[transition-state theory on rev-vdW-DF2//r²SCAN+rVV10] amorphous Si₃N₄ film surface with NH₂ and NH site densities of 4.3 and 4.3 nm⁻², respectively, reaction [C2H3O2]* + TiCl4 → Cl* + [C2H3O2]TiCl3 at a full inhibitor layer of acetic acid (bound by AcOH + NH2* → C2H3O2* + NH3; 4.3 per nm²), less one molecule per cell,, in-plane cell area 1.16 nm², pressure of the gas 10 Pa (remark: not checked against measurements; its edge-sharing tetrahedra may be unusually reactive; one patch of a glass that a learned potential made; the slab has a lower form; with estimated vibrations): log10(net TOF / s⁻¹) at 150 °C, without competing reactions = -11.7, log10(net TOF / s⁻¹) at 250 °C, without competing reactions = -8.8, log10(net TOF / s⁻¹) at 350 °C, without competing reactions = -7.4
[transition-state theory on rev-vdW-DF2//r²SCAN+rVV10] bare W(110) surface, reaction [C5H14NSi]* + SiH2I2 → I* + [C5H14NSi]SiH2I* at a full inhibitor layer of (dimethylamino)trimethylsilane (bound by SiMe3(NMe2) → SiC5H14N* + ½ H2; 2.0 per nm²), in-plane cell area 1.48 nm², pressure of the gas 10 Pa (remark: not checked against measurements; a product has no bond to the surface, and might desorb; other bonds change too; with estimated vibrations): log10(net TOF / s⁻¹) at 250 °C, without competing reactions = -3.8, log10(net TOF / s⁻¹) at 400 °C, without competing reactions = -3.0, log10(net TOF / s⁻¹) at 550 °C, without competing reactions = -2.6
[transition-state theory on rev-vdW-DF2//r²SCAN+rVV10] amorphous SiO₂ film surface with an areal OH density of 4.1/nm², reaction [C5H9O2]* + Hf(NMe2)4 → NMe2* + [C5H9O2]Hf(NMe2)3 (Hf(NMe2)4 = tetrakis(dimethylamido)hafnium) at a full inhibitor layer of pivalic acid (bound by tBuCOOH + OH* → C5H9O2* + H2O; 2.8 per nm²), in-plane cell area 1.45 nm², pressure of the gas 10 Pa (remark: not checked against measurements; an unconfirmed saddle; one patch of a glass that a learned potential made; the slab has a lower form; with estimated vibrations): log10(net TOF / s⁻¹) at 150 °C, without competing reactions = -23.1, log10(net TOF / s⁻¹) at 250 °C, without competing reactions = -20.1, log10(net TOF / s⁻¹) at 350 °C, without competing reactions = -18.1
[transition-state theory on rev-vdW-DF2//r²SCAN+rVV10] bare Cu(111) surface, reaction RuO4 → RuO3* + O* at a full inhibitor layer of aniline (bound by aniline → C6H6N* + ½ H2; 5.4 per nm²), in-plane cell area 1.48 nm², pressure of the gas 10 Pa (remark: not checked against measurements; from a constrained structure, not a true saddle; the final products' energy is unknown; the top may be a constrained point on the way into the layer; with estimated vibrations): log10(net TOF / s⁻¹) at 150 °C, without competing reactions = -39.6, log10(net TOF / s⁻¹) at 250 °C, without competing reactions = -31.9, log10(net TOF / s⁻¹) at 350 °C, without competing reactions = -26.7
[transition-state theory on optB88-vdW//r²SCAN+rVV10] bare Ru(0001), reaction Ru(EtCp)2 → C14H17Ru* + H* (by C-H scission; Ru(EtCp)2 = bis(ethylcyclopentadienyl)ruthenium) at a full inhibitor layer of isopropanol (bound by iPrOH → C3H7O* + ½ H2; 3.8 per nm²), 1.57 nm² cell, gas at 10 Pa (remark: not checked against measurements; an unconfirmed saddle; assumes that the H is carried off; the inhibitors move aside, over an unknown barrier; with estimated vibrations): log10(net TOF / s⁻¹) at 150 °C, without competing reactions = -5.7, log10(net TOF / s⁻¹) at 250 °C, without competing reactions = -4.9, log10(net TOF / s⁻¹) at 350 °C, without competing reactions = -4.3
[transition-state theory on rev-vdW-DF2//r²SCAN+rVV10] bare Mo(110) surface, reaction [C4H9S]* + Ru(tmm)(CO)3 → [C4H9S]Ru(tmm)(CO)2* + CO (Ru(tmm)(CO)3 = tricarbonyl(trimethylenemethane)ruthenium) at a full inhibitor layer of butanethiol (bound by BuSH → C4H9S* + ½ H2; 5.9 per nm²), less one molecule per cell,, in-plane cell area 1.54 nm², pressure of the gas 10 Pa (remark: not checked against measurements; from a constrained structure, not a true saddle; the separated products may be too high; the top may be a constrained point on the way into the layer; with estimated vibrations): log10(net TOF / s⁻¹) at 150 °C, without competing reactions = -20.5, log10(net TOF / s⁻¹) at 250 °C, without competing reactions = -17.1, log10(net TOF / s⁻¹) at 350 °C, without competing reactions = -14.8
[transition-state theory on r²SCAN+rVV10] amorphous HfO₂ film surface with an areal OH density of 6.7/nm², reaction O-H* + Ru(EtCp)2 → O-Ru(EtCp)* + EtCpH (Ru(EtCp)2 = bis(ethylcyclopentadienyl)ruthenium) at a full inhibitor layer of acetylacetone (enol) (bound by Hacac + OH* → C5H7O2* + H2O; 3.3 per nm²), in-plane cell area 1.19 nm², pressure of the gas 10 Pa (remark: not checked against measurements; a higher saddle may lie on the way; a surface atom is drawn up, over an unknown barrier; an unconfirmed saddle; crowded by its periodic images; one patch of a glass that a learned potential made; with estimated vibrations): log10(net TOF / s⁻¹) at 150 °C, without competing reactions = -46.2, log10(net TOF / s⁻¹) at 250 °C, without competing reactions = -37.7, log10(net TOF / s⁻¹) at 350 °C, without competing reactions = -31.9
[transition-state theory on optB88-vdW//r²SCAN+rVV10] amorphous Al₂O₃ film surface with an areal OH density of 7.2/nm², reaction [C5H7O2]* + Mo(NtBu)2(NMe2)2 → NMe2* + [C5H7O2]Mo(NtBu)2(NMe2) (Mo(NtBu)2(NMe2)2 = bis(tert-butylimido)bis(dimethylamido)molybdenum) at a full inhibitor layer of acetylacetone (enol) (bound by Hacac + OH* → C5H7O2* + H2O; 3.6 per nm²), in-plane cell area 1.11 nm², pressure of the gas 10 Pa (remark: not checked against measurements; a lower path may exist; crowded by its periodic images; from a constrained structure, not a true saddle; one patch of a glass that a learned potential made; the final products' energy is unknown; the slab has a lower form; with estimated vibrations): log10(net TOF / s⁻¹) at 150 °C, without competing reactions = -67.0, log10(net TOF / s⁻¹) at 250 °C, without competing reactions = -55.3, log10(net TOF / s⁻¹) at 350 °C, without competing reactions = -47.4
[transition-state theory on r²SCAN+rVV10] clean TiN(100), reaction [C6H6N]* + Mo(C6H6)2 → [C6H6N]Mo(C6H6)* + C6H6 at a full inhibitor layer of aniline (bound by aniline → C6H6N* + ½ H2; 4.5 per nm²), less one molecule per cell,, in-plane cell area 1.78 nm², pressure of the gas 10 Pa (remark: not checked against measurements; a structure isn't fully relaxed; an unconfirmed saddle; other bonds change too; with estimated vibrations): log10(net TOF / s⁻¹) at 150 °C, without competing reactions = -14.2, log10(net TOF / s⁻¹) at 250 °C, without competing reactions = -11.5, log10(net TOF / s⁻¹) at 350 °C, without competing reactions = -9.6